DFT results

r2SCAN+rVV10 gives Er-doped, O-deficient tetragonal ZrO$_2$ (P42/nmc) with Er on 6.25% of cation sites and compensating vacancies on 1.56% of O sites (fully relaxed, single Zr$_{30}$Er$_2$O$_{63}$ SQS) (remark: not checked against measurements) a mean high-frequency relative permittivity of 5.04. r2SCAN on HSE06 geometries gives a vacancy of C in C (Fd-3m) (charge +1, spin 1/2, about C2v symmetry, nucleus: C with 4 C at 1.54 to 1.56 Å, 2.42 Å from the atom with the most spin, mean of 4 alike) an atomic spin population (Voronoi partitioning) of 0.030 electrons. harmonic transition-state theory on optB88-vdW//rev-vdW-DF2 gives the reaction SiClF* → SiF* + Cl* on Si-terminated C54-TiSi2(111) (remark: the same calculation in rev-vdW-DF2 missed its lab check on barriers; the saddle has no imaginary mode on a rigid slab; the surface itself rearranges) a log10 of the forward rate constant in s⁻¹ at 200 °C of 6.2, a log10 of the forward rate constant in s⁻¹ at 300 °C of 7.3, a log10 of the forward rate constant in s⁻¹ at 400 °C of 8.0 and a log10 of the reverse rate coefficient in s⁻¹ per surface site at 300 °C, for unit coverages of the reacting species of 10.6. HSE06 on r2SCAN geometries gives a Zn atom (neighbours O at 1.92, 1.98, 2.05 and 2.17 Å; nearest metal Ga at 2.82 Å; 2.34 Å from the defect) at an O vacancy holding one H (charge 0; as H on metal; the missing O was bonded to 1 Ga and 2 Zn; nearest metals Ga at 1.6 Å, Zn at 1.7 Å, Zn at 2.3 Å, Ga at 3.2 Å and Ga at 3.4 Å) in Ga-Zn-O in the amorphous phase (Ga:Zn at. ratio 1:1) (remark: not checked against measurements; a learned potential made the glass; the isotropic part lacks core polarization; this form is never the stable one in HSE06) a ⁶⁷Zn Fermi contact coupling constant of -3.5 MHz, a zinc-67 principal hyperfine parameter A of smallest magnitude of -2.2 MHz, a principal ⁶⁷Zn hyperfine coupling constant of intermediate magnitude of -4.0 MHz and a largest-magnitude ⁶⁷Zn A-tensor principal component of -4.2 MHz. DFT (PBEsol) gives N interstitial at the (114)[1-10] symmetric tilt GB in C11b WSi$_2$ (solute concentration at the boundary of 1 atom/0.82 nm²) (remark: not checked against measurements) an interstitial segregation energy from bulk WSi$_2$ at the lowest-energy segregation site (negative if exothermic) of -2.31 eV. scalar-relativistic r2SCAN gives an isolated pair of neutral Na and Os atoms (lowest electronic state found, relative to the separate atoms) (remark: not checked against measurements; lacks spin-orbit coupling, which matters here) an interatomic potential energy U(r) at r = 0.9 Å of 150.5 eV, an interatomic potential energy U(r) at r = 1 Å of 96.84 eV, an interatomic potential energy U(r) at r = 1.1 Å of 61.99 eV, an interatomic potential energy U(r) at r = 1.2 Å of 39.94 eV, an interatomic potential energy U(r) at r = 1.3 Å of 25.69 eV and an interatomic potential energy U(r) at r = 1.4 Å of 16.62 eV. LDA on r2SCAN+rVV10 geometries predicts that a shorted FeCAP made of (001)-oriented Pca21 Hf$_{0.5}$Zr$_{0.5}$O$_2$ and W(110) electrodes (8-cation-layer monodomain film, cation-ordered, sharp interfaces, bcc W electrodes strained to the film lattice, 1/2 excess H per terminal cation at the top interface, P referenced to cubic fluorite and directed away from the top electrode) (remark: the same calculation in HSE06 missed its lab check) has an electron Schottky barrier height with polarization pointing away from the interface of 1.51 eV, an n-type SBH (polarization into the interface) of 1.57 eV, a hole barrier Φ$_h$ at the interface with negative bound polarization charge of 2.48 eV and a Φ$_p$ (P pointing toward the interface) of 2.43 eV. B3LYP-D4/C-PCM with 12 explicit outer waters gives [AsO$_2$(H$_3$SiO$_4$)(OH)]⁻ in aqueous solution (tetrahedral, singlet, ligand bound by 1 O, protonated at O ×3; ligand, in any protonation state: silicate) a d$_{av}$(As–O_ligand) of 1.758 angstrom, a mean bond length ⟨As–O$_{oxo}$⟩ of 1.664 angstrom, an As–O(H) bond length (avg.) of 1.753 angstrom, a number of hydrogen bonds donated to outer-sphere water molecules of 4 and a number of hydrogen bonds accepted from outer-sphere water molecules of 8. rev-vdW-DF2 gives solid Zr(C6H7N2)2(NMe2)2 (C6H7N2 has SMILES CN=c1cccc[n-]1) (molecular crystal, space group Fdd2, 2 formula units per primitive cell, hypothetical packing copied from the Ti analogue) a density ρ of 1.420 g/cm3, a shortest lattice parameter of 8.714 angstrom, a second-longest unit-cell edge of 13.477 angstrom and a longest lattice parameter of 31.362 angstrom. RPBE//rev-vdW-DF2 gives CH$_2$CH(C)O on Mo(111) (remark: the same calculation in rev-vdW-DF2 missed its lab check) a ΔE$_{form}$ with CH$_4$, H$_2$O and H$_2$ gases as the energy reference of 3.35 eV. HSE06 + one-dimensional multiphonon theory predicts that the point defect C$_{\mathrm{i}}$ in beta-trisilicon tetranitride (spin-polarized, total moment 1 μB at charge state -1 and 0 μB at charge state -2, not the lowest-energy structure but a metastable one at charge state -2) (remark: one vibration describes it poorly; from an extrapolated curve; other routes probably dominate; depends on where the coupling is taken; such values missed their lab check badly, and real capture can be far faster) has a direct NMP hole capture cross section, 300 K, charge state -2 of 2.3e-21 cm², a direct NMP hole capture cross section, 150 K, charge state -2 of 8.4e-22 cm², a direct NMP hole capture cross section, 450 K, charge state -2 of 8.5e-21 cm², a hole trapping coefficient at 300 K via direct multiphonon emission, trap charge state -2 prior to capture of 2.7e-14 cm³/s and a thermal activation energy of σ$_p$ near 300 K, hole capture by the defect in charge state -2 of 0.06 eV. ωB97M-V//r2SCAN+rVV10 predicts that SiH3(NMe2) adsorbed on dried amorphous SiO2, with strained, exposed Si and 1.4 free OH per nm² (coverage 0.69 per nm², reacted: split into SiC2H8N (on O) and H (on Si), 1 Si-H bond opened) (remark: the same calculation in r2SCAN+rVV10 missed its lab check; one small patch, and a learned potential made the glass; the surface is metastable, as it has a lower form; other products may be lower) has an E$_{ads}$ for reactive adsorption from the gas phase (negative if exothermic) of -3.31 eV.